Simulation summary

Task: estimate the PET-MAD-S 1.6 (machine-learned potential) result for CaTcF6 (Fm-3m).
Answer: lowest optical phonon at the zone centre (negative if imaginary) 59.36 cm⁻¹

Q: What does vdW-DF-cx give for V5Mn4Cu (P4/mmm, No. 123) (at 6 GPa)?
A: The density of states within about 0.2 eV of the Fermi level is 0.548 states/eV per atom.

Task: estimate the WC result for Ni3Fe (Pmmm, No. 47).
Answer: density of states within about 0.2 eV of the Fermi level 1.032 states/eV per atom, mean Fermi velocity 2.663 10⁵ m/s, spin polarisation near the Fermi level -67.44 % and largest spin moment on one atom 2.717 μB
Experimentally, Ni3Fe (phase not stated) has an ordered moment of 2.97 μB (for Fe, ordered alloy, order about 0.9 assumed, neutron diffraction).

Task: estimate the GGA-PBEsol result for Cs2PdS2 (Cmc21, No. 36) (-3.6% biaxial (100) strain at constant perpendicular cell length).
Answer: calculated band gap 1.01 eV